First-principles data

r2SCAN meta-GGA gives a neutral Au vacancy in Ti2Au (I4/mmm) (27-atom cell) a mean radial shift ⟨Δr⟩ of the defect's first neighbours (negative if inward) of -0.030 Å and a maximum host-atom displacement of 0.050 Å.
r2SCAN meta-GGA predicts that a Sc_Co^0 center in Sc5Co2Ag (Fmmm, no. 69) (supercell of 32 atoms) has a mean radial shift ⟨Δr⟩ of the defect's first neighbours (negative if inward) of 0.191 Å and a maximum host-atom displacement of 0.330 Å.
r2SCAN meta-GGA gives a neutral Sn vacancy (site 2 of 3) in Sr2MgGa3Sn4 (C222) (30-atom cell) a mean radial shift ⟨Δr⟩ of the defect's first neighbours (negative if inward) of -0.833 Å and a maximum host-atom displacement of 2.832 Å.
GGA-PBEsol predicts that a Vac_Pt^0 center in RhCo5Pt2 (I4/mmm, no. 139) (supercell of 32 atoms) has a mean radial shift ⟨Δr⟩ of the defect's first neighbours (negative if inward) of -0.069 Å and a maximum host-atom displacement of 0.080 Å.
r2SCAN meta-GGA predicts that a Vac_Sr^0 center (13-fold site) in Sr2Au3Bi (Fmmm, no. 69) (supercell of 36 atoms) has a mean radial shift ⟨Δr⟩ of the defect's first neighbours (negative if inward) of -0.018 Å and a maximum host-atom displacement of 0.234 Å.
r2SCAN meta-GGA predicts that a Mg_Ga^0 center in MgLaGa2Al (I-4m2, no. 119) (supercell of 25 atoms) has a mean radial shift ⟨Δr⟩ of the defect's first neighbours (negative if inward) of 0.075 Å and a maximum host-atom displacement of 0.083 Å.
r2SCAN meta-GGA predicts that a Vac_O^0 center in Sc6Ga2O (Fm-3m, no. 225) (supercell of 36 atoms) has a mean radial shift ⟨Δr⟩ of the defect's first neighbours (negative if inward) of -0.010 Å and a maximum host-atom displacement of 0.015 Å.
GGA-PBEsol predicts that a Mn_U^0 center in UMnO4 (Imma, no. 74) (supercell of 24 atoms) (remark: doubtful: the result may have an error that comes from the set-up or the analysis) has a mean radial shift ⟨Δr⟩ of the defect's first neighbours (negative if inward) of -0.024 Å and a maximum host-atom displacement of 0.161 Å.
r2SCAN meta-GGA gives a Vac_Zn^0 center in Ti5Zn2Ga5 (C2/m, no. 12) (supercell of 36 atoms) a mean radial shift ⟨Δr⟩ of the defect's first neighbours (negative if inward) of -0.046 Å and a maximum host-atom displacement of 0.205 Å.
r2SCAN meta-GGA predicts that a neutral Pb vacancy in Pb2Ti4O9F2 (C2/m) (34-atom cell) has a mean radial shift ⟨Δr⟩ of the defect's first neighbours (negative if inward) of 0.221 Å and a maximum host-atom displacement of 0.612 Å.
r2SCAN meta-GGA predicts that a Vac_K^0 center in KAuSe2 (P4/mbm, no. 127) (supercell of 32 atoms) has a mean radial shift ⟨Δr⟩ of the defect's first neighbours (negative if inward) of -0.019 Å and a maximum host-atom displacement of 0.341 Å.
r2SCAN meta-GGA predicts that a Ni_Rh^0 center (site 1 of 3) in Nb2Rh3Ni3 (Pmmm, no. 47) (supercell of 32 atoms) has a mean radial shift ⟨Δr⟩ of the defect's first neighbours (negative if inward) of -0.032 Å and a maximum host-atom displacement of 0.046 Å.
r2SCAN meta-GGA gives a Vac_Sn^0 center in PtSnTe (Pca21, no. 29) (supercell of 24 atoms) a mean radial shift ⟨Δr⟩ of the defect's first neighbours (negative if inward) of -0.006 Å and a maximum host-atom displacement of 0.340 Å.
r2SCAN meta-GGA gives a Cr_Co^0 center in Mg2CrCo3S8 (R-3m, no. 166) (supercell of 28 atoms) (remark: not the ground state) a mean radial shift ⟨Δr⟩ of the defect's first neighbours (negative if inward) of 0.092 Å and a maximum host-atom displacement of 0.095 Å.
r2SCAN meta-GGA predicts that a Vac_Cs^0 center in CsLaTe2 (P63/mmc, no. 194) (supercell of 32 atoms) has a mean radial shift ⟨Δr⟩ of the defect's first neighbours (negative if inward) of 0.035 Å and a maximum host-atom displacement of 0.040 Å.
r2SCAN meta-GGA gives a neutral Ni vacancy in Zr2RhNiCu2In2 (P-4m2) (32-atom cell) a mean radial shift ⟨Δr⟩ of the defect's first neighbours (negative if inward) of -0.009 Å and a maximum host-atom displacement of 0.024 Å.